Within r2SCAN, monoclinic La24Ti11SnO60 (#6) is found to have a density of 5.49 g/cm³, an energy above competing phases of 5 meV/atom and a cohesive energy of 6.95 eV/atom.